At the DFT-PBE level, Li substituting for Ni (site 5 of 6) in Mn2FeCo3Ni6 (Pmm2) (16.7% Li) shows a lattice constant a of 3.601 Å, a lattice constant b of 3.518 Å, a lattice constant c of 10.73 Å, a mean distance from the doped site to its 12 nearest neighbours of 2.535 Å and a change in volume per atom of 0.873 %.
At the DFT-PBEsol level, Al2GaP3 (#156) shows a lattice constant a of 3.860 Å and a lattice constant c of 9.452 Å.
At the DFT-PBE level, lutetium-site strontium (Sr_Lu) in fergusonite lutetium orthotantalate (#15) (1 out of 4) shows a lattice constant a of 7.101 Å, a lattice constant b of 11.02 Å, a lattice constant c of 5.104 Å, a mean distance from the doped site to its 8 nearest neighbours of 2.506 Å and a change in volume per atom of 4.506 %.
According to DFT-PBE, SnSi2C3 (#156) has a lattice constant a of 3.266 Å and a lattice constant c of 8.061 Å.
At the DFT-PBE level, RuNi2Si6 (Immm) shows a lattice constant a of 3.846 Å, a lattice constant b of 5.578 Å, a lattice constant c of 11.69 Å, a density of 5.122 g/cm³, a mean distance to the nearest neighbour of 2.367 Å and a shortest distance between two atoms of 2.354 Å.
According to DFT-r2SCAN, FeMn (Pm-3m) has a lattice constant a of 2.989 Å, a density of 6.892 g/cm³, a mean distance to the nearest neighbour of 2.588 Å and a shortest distance between two atoms of 2.588 Å.
At the DFT-PBEsol level, Sc2YGaN4 (Pmmm) shows a lattice constant a of 3.174 Å, a lattice constant b of 4.634 Å and a lattice constant c of 6.294 Å.
According to DFT-PBE, Zn2ZrHf (#99) has a lattice constant a of 3.064 Å, a lattice constant c of 7.946 Å, a density of 8.912 g/cm³, a mean distance to the nearest neighbour of 2.825 Å and a shortest distance between two atoms of 2.673 Å.
According to DFT-PBE, Se substituting for P (site 1 of 2) in Mn2P (P-62m) (11.1% Se) has a lattice constant a of 6.126 Å, a lattice constant c of 3.284 Å, a mean distance from the doped site to its 9 nearest neighbours of 2.515 Å and a change in volume per atom of 1.817 %.
At the DFT-PBE level, TiGeSi (#13) shows a lattice constant a of 6.075 Å, a lattice constant b of 4.935 Å, a lattice constant c of 6.071 Å, a density of 5.424 g/cm³, a mean distance to the nearest neighbour of 2.569 Å and a β of the conventional cell of 91.54 °.
At the DFT-PBEsol level, tellurium-site phosphorus (P_Te) in ZnHgSeTe (#160) (1 out of 7) shows a lattice constant a of 4.242 Å, a lattice constant c of 21.16 Å, a mean distance from the doped site to its 4 nearest neighbours of 2.407 Å and a change in volume per atom of -3.066 %.
According to DFT-PBE, tin-site indium (In_Sn) in SnTaBa2O6 (#123) (1 out of 4) has a lattice constant a of 4.192 Å, a lattice constant c of 8.567 Å, a mean distance from the doped site to its 6 nearest neighbours of 2.177 Å and a change in volume per atom of -0.503 %.
According to DFT-PBE, Si2CGe (#160) has a lattice constant a of 3.449 Å and a lattice constant c of 35.70 Å.
At the DFT-PBEsol level, Mo substituting for Ta in Ta2WRu (P4/mmm) (1 in 16) shows a lattice constant a of 3.170 Å, a lattice constant c of 6.349 Å, a mean distance from the doped site to its 8 nearest neighbours of 2.738 Å and a change in volume per atom of -0.348 %.
At the DFT-PBE level, indium-site lead (Pb_In) in AlInCu2O4 (#166) (1 out of 4) shows a lattice constant a of 3.134 Å, a lattice constant c of 35.25 Å, a mean distance from the doped site to its 6 nearest neighbours of 2.283 Å and a change in volume per atom of 2.252 %.
At the DFT-PBEsol level, Ti2TaAl5 (P4/mmm) shows a lattice constant a of 3.908 Å and a lattice constant c of 8.254 Å.
At the DFT-PBEsol level, GaTiSb (#43) shows a lattice constant a of 5.259 Å, a lattice constant b of 9.201 Å, a lattice constant c of 8.907 Å, a density of 7.378 g/cm³, a mean distance to the nearest neighbour of 2.731 Å and a shortest distance between two atoms of 2.720 Å.
At the DFT-PBE level, Pb3SSe2 (#71) shows a lattice constant a of 4.344 Å, a lattice constant b of 6.156 Å and a lattice constant c of 13.04 Å.
According to DFT-PBE, Ga4CaO7 (#15) has a lattice constant a of 13.29 Å, a lattice constant b of 9.233 Å and a lattice constant c of 5.688 Å.
According to DFT-PBE, O substituting for N (next to 6 Sc) in Sc3InN4 (P4/mmm) (1 in 16) has a lattice constant a of 3.219 Å, a lattice constant c of 9.190 Å, a mean distance from the doped site to its 6 nearest neighbours of 2.311 Å and a change in volume per atom of -0.280 %.
According to PBE+D3(BJ), 2H-tantalum disulphide has a lattice constant a of 3.301 Å, a lattice constant c of 12.03 Å, a density of 7.173 g/cm³, a mean distance to the nearest neighbour of 2.467 Å and a mean spacing of the layers of 6.013 Å. In the lab, TaS2 (P63/mmc) shows a = 3.316 Å (2H (C27)) and a density of 6.86 g/cm³ (hexagonal).
At the DFT-PBE level, nitrogen-site oxygen (O_N) (3-fold site) in magnesium silicon nitride (#160) (1 out of 14) shows a lattice constant a of 3.182 Å, a lattice constant c of 15.83 Å, a mean distance from the doped site to its 3 nearest neighbours of 1.894 Å and a change in volume per atom of 2.117 %.
At the DFT-PBEsol level, Nb2TaN3 (#155) (at a (0001) biaxial strain of -1%) shows a lattice constant a of 5.026 Å and a lattice constant c of 8.608 Å.
According to DFT-PBEsol, antimony-site lead (Pb_Sb) (next to 8 Cu and 4 Ni) in Cu3Ni3Sb2 (#115) (1 out of 8) has a lattice constant a of 3.744 Å, a lattice constant c of 7.564 Å, a mean distance from the doped site to its 12 nearest neighbours of 2.693 Å and a change in volume per atom of 0.646 %.